{"compound": "iridium monosilicide (IrSi)", "space_group": "Pnma, #62", "system": "Fe impurity, chemical-potential range limited by precipitation of the pure elements or by vacancies forming spontaneously, without other compounds as competing phases", "method": "DFT-r2SCAN", "remark": "not checked against measurements", "activation energy for interstitial diffusion at equilibrium under Ir-rich conditions, referenced to the most stable site [eV]": 2.48, "activation energy for interstitial diffusion at equilibrium under Si-rich conditions, referenced to the most stable site [eV]": 3.94}
{"compound": "In-Ga-Zn oxide (amorphous, 1:3:6 metal atomic ratio)", "system": "O atom (bonded to 1 Ga and 3 Zn; 3.27 Å from the defect) at an O vacancy (charge 0; the missing O was bonded to 1 Ga and 2 Zn; nearest metals Zn at 1.3 Å, Ga at 1.6 Å, Ga at 2.8 Å, Zn at 2.9 Å and Zn at 3.4 Å)", "method": "DFT-r2SCAN", "remark": "not checked against measurements; a learned potential made the glass; with the core hole its sign may differ", "initial-state contribution to the O 1s binding energy shift from the average over O atoms in the defect-free film [eV]": -0.56, "change in the atom's initial-state O 1s binding energy on introducing the defect [eV]": -0.29}
{"compound": "a free-standing (101) film of 6 cation layers cut from anatase (I41/amd) TiO2", "system": "2×1 cell, bare, doped with 1 Si for Ti per 39 Å² cell, dopants in the outermost cation layer", "method": "r²SCAN+rVV10", "remark": "not checked against measurements", "mean bond-vector displacement upon doping in cation plane 1 from the face nearest the dopants [angstrom]": 0.15, "mean bond-vector displacement upon doping in cation plane 2 from the face nearest the dopants [angstrom]": 0.04, "mean bond-vector displacement upon doping in cation plane 3 from the face nearest the dopants [angstrom]": 0.01, "mean bond-vector displacement upon doping in cation plane 4 from the face nearest the dopants [angstrom]": 0.00, "mean bond-vector displacement upon doping in cation plane 5 from the face nearest the dopants [angstrom]": 0.00, "mean bond-vector displacement upon doping in cation plane 6 from the face nearest the dopants [angstrom]": 0.00}
{"compound": "substitutional Sn on the S site in freestanding 1T-SnS2 monolayer", "method": "dielectric-dependent range-separated hybrid r²SCAN", "remark": "a charge is only barely stable; such values missed their lab check", "charge-state transition level (-/2-) referenced to the VBM [eV]": 3.48, "charge-state transition level (-/2-) under the CBM [eV]": 0.11, "vacuum-referenced (-1/-2) charge transition level [eV]": -4.55}